gallium(III) sulfide (R$\bar{3}$m), (0001) surface plane
functional: HSE06, as a correction to r2SCAN+rVV10
remark: the crystal distorts in a learned potential
HSE06 E$_{vac}$ − E$_{VBM}$ at the most stable surface: 6.91 eV
EA (HSE06): 6.05 eV

La$_{3}$BiO$_{6}$ (P2$_{1}$/m), (21$\bar{1}$) surface plane
functional: HSE06, as a correction to r2SCAN
HSE06 E$_{vac}$ − E$_{VBM}$ at the most stable surface: 6.19 eV
EA (HSE06): 2.13 eV

AgIn$_{2}$AsSe$_{2}$ (I$\bar{4}$m2), (001) surface plane
functional: HSE06, as a correction to r2SCAN+rVV10
HSE06 E$_{vac}$ − E$_{VBM}$ at the most stable surface: 5.45 eV
EA (HSE06): 4.81 eV

In$_{8}$As$_{7}$P (F$\bar{4}$3m), (110) surface plane
functional: HSE06, as a correction to r2SCAN+rVV10
HSE06 E$_{vac}$ − E$_{VBM}$ at the most stable surface: 5.24 eV
EA (HSE06): 4.53 eV

CsAgTeS$_{3}$ (P2$_{1}$3), (111) surface plane
functional: HSE06, as a correction to r2SCAN+rVV10
remark: from the mean of two faces 1.2 eV apart; about 0.7 eV more on a face of like energy
HSE06 E$_{vac}$ − E$_{VBM}$ at the most stable surface: 5.74 eV
EA (HSE06): 2.61 eV

SrCu$_{2}$O$_{2}$ (I4$_{1}$/amd), (100) surface plane
functional: HSE06, as a correction to r2SCAN+rVV10
HSE06 E$_{vac}$ − E$_{VBM}$ at the most stable surface: 4.40 eV
EA (HSE06): 1.28 eV

KTlO (C2/m), (100) surface plane
functional: HSE06, as a correction to r2SCAN+rVV10
HSE06 E$_{vac}$ − E$_{VBM}$ at the most stable surface: 3.94 eV
EA (HSE06): 2.06 eV

bismuth sulfide (Pnma), (100) surface plane
functional: HSE06, as a correction to r2SCAN+rVV10
HSE06 E$_{vac}$ − E$_{VBM}$ at the most stable surface: 6.01 eV
EA (HSE06): 4.14 eV

molybdenum oxytrifluoride (Imm2), (100) surface plane
functional: HSE06, as a correction to r2SCAN+rVV10
HSE06 E$_{vac}$ − E$_{VBM}$ at the most stable surface: 8.43 eV
EA (HSE06): 5.59 eV

Ag$_{2}$TeS$_{3}$ (Cc), (11$\bar{1}$) surface plane
functional: HSE06, as a correction to r2SCAN+rVV10
remark: about 0.4 eV more on a face of like energy
HSE06 E$_{vac}$ − E$_{VBM}$ at the most stable surface: 5.91 eV
EA (HSE06): 3.94 eV

chalcopyrite magnesium germanium arsenide, (110) surface plane
functional: HSE06, as a correction to r2SCAN+rVV10
HSE06 E$_{vac}$ − E$_{VBM}$ at the most stable surface: 5.35 eV
EA (HSE06): 3.57 eV

AgInTe2 (I-42d), (110) surface
functional: HSE06, as a correction to r2SCAN+rVV10
HSE06 E$_{vac}$ − E$_{VBM}$ at the most stable surface: 5.41 eV
EA (HSE06): 4.29 eV

Ag$_{2}$BeSiS$_{4}$ (I$\bar{4}$), (112) surface plane
functional: HSE06, as a correction to r2SCAN+rVV10
remark: from the mean of two faces 0.5 eV apart; a learned potential puts a cut that couldn't be used 0.10 J/m² lower
HSE06 E$_{vac}$ − E$_{VBM}$ at the most stable surface: 6.82 eV
EA (HSE06): 3.39 eV

AgIn3Sb2Te2 (P-4m2), (001) surface
functional: HSE06, as a correction to r2SCAN+rVV10
HSE06 E$_{vac}$ − E$_{VBM}$ at the most stable surface: 5.07 eV
EA (HSE06): 4.45 eV

Na$_{2}$SnSe$_{3}$ (P2$_{1}$/c), (100) surface plane
functional: HSE06, as a correction to r2SCAN+rVV10
HSE06 E$_{vac}$ − E$_{VBM}$ at the most stable surface: 5.10 eV
EA (HSE06): 2.72 eV

Zn$_{2}$TeSe (P$\bar{4}$m2), (100) surface plane
functional: HSE06, as a correction to r2SCAN+rVV10
HSE06 E$_{vac}$ − E$_{VBM}$ at the most stable surface: 5.78 eV
EA (HSE06): 3.74 eV

ScGa$_{3}$N$_{4}$ (Cm), (11$\bar{1}$) surface plane
functional: HSE06, as a correction to r2SCAN+rVV10
remark: from the mean of two faces 2.2 eV apart
HSE06 E$_{vac}$ − E$_{VBM}$ at the most stable surface: 5.76 eV
EA (HSE06): 2.32 eV

Ag$_{2}$CdGeTe$_{2}$Se$_{2}$ (C2), (100) surface plane
functional: HSE06, as a correction to r2SCAN+rVV10
HSE06 E$_{vac}$ − E$_{VBM}$ at the most stable surface: 5.18 eV
EA (HSE06): 4.29 eV

chalcopyrite-type zinc silicon phosphide, (110) surface plane
functional: HSE06, as a correction to r2SCAN+rVV10
HSE06 E$_{vac}$ − E$_{VBM}$ at the most stable surface: 5.89 eV
EA (HSE06): 3.93 eV

Cu$_{2}$InAlTe$_{4}$ (I$\bar{4}$), (110) surface plane
functional: HSE06, as a correction to r2SCAN+rVV10
HSE06 E$_{vac}$ − E$_{VBM}$ at the most stable surface: 5.31 eV
EA (HSE06): 3.56 eV

CdZn$_{4}$O$_{5}$ (Cmc2$_{1}$), (310) surface plane
functional: HSE06, as a correction to r2SCAN+rVV10
HSE06 E$_{vac}$ − E$_{VBM}$ at the most stable surface: 6.77 eV
EA (HSE06): 4.63 eV

Cu$_{2}$ZnSiSeS$_{3}$ (P1), (1$\bar{1}$1) surface plane
functional: HSE06, as a correction to r2SCAN+rVV10
remark: from the mean of two faces 0.8 eV apart; a learned potential puts a cut that couldn't be used 0.15 J/m² lower
HSE06 E$_{vac}$ − E$_{VBM}$ at the most stable surface: 6.82 eV
EA (HSE06): 4.09 eV

AgInSnSe$_{4}$ (I$\bar{4}$), (110) surface plane
functional: HSE06, as a correction to r2SCAN+rVV10
remark: a learned potential puts a cut that couldn't be used 0.12 J/m² lower
HSE06 E$_{vac}$ − E$_{VBM}$ at the most stable surface: 6.06 eV
EA (HSE06): 4.47 eV

Li2In2SiSe6 (Cc), (010) surface
functional: HSE06, as a correction to r2SCAN+rVV10
HSE06 E$_{vac}$ − E$_{VBM}$ at the most stable surface: 6.80 eV
EA (HSE06): 4.34 eV